Computed values

Calculations on ordered MoOI0.5Cl3.5 [P1] with rev-vdW-DF2 (remark: doubtful: the cell and its end members may not have kept one structure) yield a MoOCl4–MoOI4 mixing energy (I4 endmembers as reference) of 6.153 meV/atom. Calculations on MoOICl3 [P1] with vdW-DF3-opt2 (remark: doubtful: the cell and its end members may not have kept one structure) yield a MoOCl4–MoOI4 mixing energy (I4 endmembers as reference) of 7.918 meV/atom.